DFT results

Crystal, Symmetry, System, Functional, Result
cubic As2BaCe, #227, "temperature: 600, bands: hse06, carriers: holes, doping: 19", perturbation theory (r²SCAN), high-frequency dielectric constant used as input to AMSET 14.3
rhombohedral Bi3Hf3Ni3Sb, #161, -, r²SCAN+rVV10, modulus of rigidity (G) 64 GPa; E 163 GPa